gas-phase dissociative ionization e⁻ + Ir(MeCp) → Ir⁺ + MeCp + 2 e⁻ by PBE0-D3(BJ)//ωB97X-D3(BJ) (remark: not checked against measurements; includes a large, rough spin-orbit shift; a ground state's spin is unsure) → thermochemical threshold energy at 0 K 11.70 eV
bare, unpassivated (100) TiN, Xe atom (bonded to Ti of the surface) of reacted XeF2 (split into Xe (on Ti) and 2 × F (on Ti)), areal coverage of 0.86 per square nanometer by RPBE ΔSCF on r2SCAN+rVV10 geometries (remark: not checked against measurements; other products may be lower; the hole is probably overscreened in this small cell) → core-level Xe 3d5/2 binding-energy shift (relative to Xe bonded to 2 F in gaseous XeF2, after adding the adsorbate-free surface's work function) -5.46 eV
surface reaction AlF3_ads → AlF2_ads + F_ads on IrAl(110), Al/Ir termination by rev-vdW-DF2 → Al-F distance in the transition state (breaking bond) 2.98 Å, magnitude of the transition state's imaginary frequency (rigid slab) 93 cm-1, net Bader charge on the adsorbate in the transition state -0.44 e, zero-point correction to the forward barrier -0.03 eV
InGaZnO4 (amorphous), O atom (bonded to 1 In, 1 Ga and 1 Zn; 2.69 Å from the defect) at interstitial H (charge -1; as a hydroxyl; nearest metals Zn at 2.4 Å, Zn at 2.5 Å, Ga at 2.5 Å, Ga at 2.5 Å and In at 2.8 Å) by DFT (r2SCAN) (remark: such values missed their lab check; a learned potential made the glass; metals trap two of the electrons, and in HSE06 such forms are almost never as stable as charge +1) → quadrupole coupling C_Q of ¹⁷O 5.46 MHz, field-gradient asymmetry η 0.13
rock-salt NbC (Fm-3m, #225) by r2SCAN + Boltzmann transport with electron-phonon scattering (remark: this method missed its lab check) → phonon-limited resistivity at 295 K 24.5 μΩ cm, electron mean free path at 295 K, as ρλ over the phonon-limited resistivity 2.93 nm
bare Ru(0001), band of the skeletal bend at N bonded to two C and two Ru (mixed with the antisymmetric Ru-N stretch of N bonded to two C and two Ru; skeletal bend at Ru bonded to N and 9 Ru; the 2nd highest in wavenumber of 3 such; one mode per cell) at the reacting site before the step NMe2* + H* → HNMe2 (earlier: HNMe2 dissociates at a bond to H), 1.0 nm² cell by rev-vdW-DF2 (remark: such values missed their lab check in r2SCAN+rVV10) → harmonic wavenumber 417 cm-1
Cu3Sn (P63/mmc), r2SCAN structure by HSE06 + Boltzmann transport with a constant mean free path (remark: the same calculation in r2SCAN missed its lab check) → ordinary weak-field Hall coefficient at 295 K (negative if electron-like) (field along a) 1.46 ×10⁻¹⁰ m³/C, ordinary weak-field Hall coefficient at 295 K (negative if electron-like) (field along c) 2.03 ×10⁻¹⁰ m³/C, ordinary weak-field Hall coefficient at 295 K (negative if electron-like) (averaged over directions) 1.65 ×10⁻¹⁰ m³/C
2H-MoTe2, Ta-on-Mo substitution, chemical potentials referenced to the elemental phases by r2SCAN+rVV10 with HSE06 band edges (remark: not checked against measurements) → formation energy with Fermi level in mid gap -0.45 eV, most stable charge with Fermi level in mid gap -1 e
one Co atom adsorbed on 4% biaxially tensile-strained free-standing pristine monolayer h-BN, as-landed position, N_sheet = 72 with PBC by r2SCAN+rVV10 → highest filled level relative to the vacuum (on the atom's side) -3.96 eV, lowest empty level relative to the vacuum (on the atom's side) -2.15 eV
an isolated pair of neutral Zr and Sn atoms, lowest electronic state found, positive if the Sn end is positive by scalar-relativistic r2SCAN → dipole moment (2.2 Å apart) -3.49 D, dipole moment (2.4 Å apart) -3.40 D
OH-terminated α-Al2O3(0001) with a bridging OH density of 15.3 nm⁻², ordered monolayer of the silanetriol C8H20O3Si (O-H* + R-Si(OH)3 → O-Si(OH)2R* + H2O, R = octyl), surface density 5.11 molecules per nm², 1 in each cell by BEEF-vdW on rev-vdW-DF2 geometries (remark: this kind of calculation missed its lab check; such changes were mostly too negative; the silanes aren't cross-linked) → change in work function on coating (the step in the vacuum level, with no band bending) 1.01 eV
t-phase (P42/nmc) ZrO2 with Mo dopants on 6.25% and compensating vacancies on 3.12% of the cation sublattice, stress-free, Zr29Mo2O64 SQS supercell, one configuration by DFT-PBEsol (remark: the same calculation in r2SCAN+rVV10 missed its lab check) → energy relative to the polar Pca21 phase -0.1 meV per formula unit
butanal adsorbed on α-cristobalite SiO2(101) with 4.9 single silanols per nm², molecular adsorption, coverage 0.61 nm⁻² by RPBE-D3//r2SCAN+rVV10 (remark: the same calculation in r2SCAN+rVV10 missed its lab check; at best metastable, as a reacted form is lower in r2SCAN+rVV10) → adsorption energy (negative if bound) -0.75 eV
a C dangling bond (backed by three Si, a C adatom on the hollow site) near the interface of SiO2 on the polar faces of 4H-SiC (model 4), 0.4 Å into the amorphous SiO2 from interface 1, the Si face, (0001), of 4H-SiC against SiO2 by hybrid DFT (HSE06) (remark: one site in one model; this method missed its lab check) → transition level above valence band of amorphous SiO2 (0/-1) 4.63 eV, transition level below conduction band of amorphous SiO2 (0/-1) 2.85 eV
Al (Fm-3m, #225), pure shear stress on the (001) plane in the [110] direction by DFT (r2SCAN) → stiffness of the softest long-wavelength acoustic wave (at 14% shear strain) 16.8 GPa, stiffness of the softest long-wavelength acoustic wave (at 17.5% shear strain) 9.0 GPa
defect complex of an oxygen vacancy and an added hydrogen atom near the a-SiO2/a-InGaZnO4 heterointerface (model 2), d_int = 2.1 Å (in a-InGaZnO4, from interface #2) by DFT (r2SCAN) (remark: one site in one model; one charge is only metastable; the glass itself may hold the carrier; the passivant doesn't stay bonded at the defect; its depth differs with its charge; the same calculation in HSE06 missed its lab check) → transition level above valence band of amorphous InGaZnO4 (+3/+1) 2.10 eV